First-principles data

## rhombohedral BaCaPI [R3m]
DFT (r2SCAN) results
me*: 0.49 m₀

## monoclinic La3BiS3 [C2/m]
r²SCAN+D3(BJ)-ATM results
me*: 0.48 m₀

## Cs2PdBr3Cl [Amm2]
DFT (PBEsol) results
remark: doubtful
me*: 1.07 m₀

## LaAlIn2O6 [R-3]
r²SCAN+D3(BJ)-ATM results
me*: 0.40 m₀

## Al5P2As3 [I-4m2]
DFT (LDA) results
remark: doubtful
me*: 0.32 m₀

## trigonal LaPtAsO6 [P312]
vdW-DF-cx results
me*: 1.16 m₀

## trigonal CsIrS2 [P-3m1]
LDA (VWN) results
me*: 0.63 m₀

## β-strontium carbodiimide, pressurized to 4 GPa
rev-vdW-DF2 results
me*: 0.58 m₀

## GaSiO3 [P-31m]
BEEF-vdW results
me*: 0.38 m₀

## rhombohedral InRhF6 [R-3]
DFT (r2SCAN) results
me*: 2.12 m₀

## tetragonal BaAu2O2 [I41/amd]
r²SCAN+D3(BJ)-ATM results
me*: 0.34 m₀

## orthorhombic YCuSnS3 [Ama2]
DFT (r2SCAN) results
remark: doubtful
me*: 0.84 m₀

## tetragonal Rb2AgZrOF5 [I4mm]
DFT (r2SCAN) results
me*: 0.57 m₀

## tetragonal MgAs2 [I4122]
DFT (r2SCAN) results
me*: 0.16 m₀

## hexagonal WMoS2Se2 [P-6m2]
optB88-vdW results
me*: 0.45 m₀

## rhombohedral AuIrTe2 [R-3m]
DFT (r2SCAN) results
me*: 0.28 m₀